Calculations on monolayer WS₂ stacked on monolayer arsenene with r²SCAN+rVV10 with HSE06 band edges yield a conduction band step from arsenene to WS₂ of -0.234 eV. With r²SCAN+rVV10 with HSE06 band edges, we obtain for monolayer MgBr₂ stacked on monolayer CdPSe₃ a conduction band step from CdPSe₃ to MgBr₂ of 1.70 eV. Calculations on SnS on Sb2Te3 with r²SCAN+rVV10 with HSE06 band edges yield a conduction band step from Sb₂Te₃ to SnS of 1.41 eV. Calculations on WSTe on GeSe with r²SCAN+rVV10 with HSE06 band edges yield a conduction band step from GeSe to WSTe of 0.140 eV. With r²SCAN+rVV10 with HSE06 band edges, we obtain for monolayer MoSe₂ stacked on monolayer HfSe₂ a conduction band step from HfSe₂ to MoSe₂ of 0.907 eV. Calculations on monolayer YOI stacked on monolayer ZrS₃ with r²SCAN+rVV10 with HSE06 band edges yield a conduction band step from ZrS₃ to YOI of 2.21 eV. Calculations on GaS on phosphorene with r²SCAN+rVV10 with HSE06 band edges yield a conduction band step from phosphorene to GaS of 0.319 eV. Calculations on monolayer WSeTe stacked on monolayer MoSe₂ with r²SCAN+rVV10 with HSE06 band edges yield a conduction band step from MoSe₂ to WSeTe of 0.571 eV. With r²SCAN+rVV10 with HSE06 band edges, we obtain for monolayer Mo₀.₇₅W₀.₂₅S₂ stacked on monolayer GaS a conduction band step from GaS to Mo₀.₇₅W₀.₂₅S₂ of -0.559 eV. Calculations on monolayer CdBr₂ stacked on monolayer GaS with r²SCAN+rVV10 with HSE06 band edges yield a conduction band step from GaS to CdBr₂ of -0.00845 eV. With r²SCAN+rVV10 with HSE06 band edges, we obtain for monolayer SnS stacked on monolayer Mo₀.₇₅W₀.₂₅Se₂ a conduction band step from Mo₀.₇₅W₀.₂₅Se₂ to SnS of 0.715 eV. With r²SCAN+rVV10 with HSE06 band edges, we obtain for monolayer WSTe stacked on monolayer MoSe₂ a conduction band step from MoSe₂ to WSTe of 0.776 eV. With r²SCAN+rVV10 with HSE06 band edges, we obtain for TiNBr on HfNCl a conduction band step from HfNCl to TiNBr of -1.26 eV. Calculations on monolayer WSi₂N₄ stacked on monolayer MoSeTe with r²SCAN+rVV10 with HSE06 band edges yield a conduction band step from MoSeTe to WSi₂N₄ of 0.383 eV. With r²SCAN+rVV10 with HSE06 band edges, we obtain for monolayer PtSe₂ stacked on monolayer MoTeS a conduction band step from MoTeS to PtSe₂ of 0.588 eV. Calculations on monolayer BiOCl stacked on monolayer In2Se3-down with r²SCAN+rVV10 with HSE06 band edges yield a conduction band step from In₂Se₃-down to BiOCl of -0.686 eV. Calculations on monolayer PtSSe stacked on monolayer MoTeS with r²SCAN+rVV10 with HSE06 band edges yield a conduction band step from MoTeS to PtSSe of 0.750 eV. With r²SCAN+rVV10 with HSE06 band edges, we obtain for ZrSeS on WS2 a conduction band step from WS₂ to ZrSeS of -1.03 eV. With r²SCAN+rVV10 with HSE06 band edges, we obtain for monolayer SnO stacked on monolayer Mo₀.₅W₀.₅Se₂ a conduction band step from Mo₀.₅W₀.₅Se₂ to SnO of 1.47 eV. Calculations on Sb2Te2Se on MoTe2 with r²SCAN+rVV10 with HSE06 band edges yield a conduction band step from MoTe₂ to Sb₂Te₂Se of -0.691 eV. With r²SCAN+rVV10 with HSE06 band edges, we obtain for monolayer HfSSe stacked on monolayer MoSSe a conduction band step from MoSSe to HfSSe of -1.11 eV. With r²SCAN+rVV10 with HSE06 band edges, we obtain for GeBi2Te4 on CdPSe3 a conduction band step from CdPSe₃ to GeBi₂Te₄ of -0.829 eV. With r²SCAN+rVV10 with HSE06 band edges, we obtain for monolayer In2Se3-tet stacked on monolayer SnSb₂Te₄ a conduction band step from SnSb₂Te₄ to In₂Se₃-tet of 0.429 eV. Calculations on ZrSSe on WSTe with r²SCAN+rVV10 with HSE06 band edges (remark: unreliable, as it has next to no gap) yield a conduction band step from WSTe to ZrSSe of -1.38 eV.